tetragonal AgInI4 [I-4], at 3 GPa
functional: PBEsol+D3(BJ)
volume per atom: 31.9 Å^3/atom

TiAuZn [P63/mmc]
functional: MACE-MPA-0 (machine-learned potential)
volume per atom: 16.5 Å^3/atom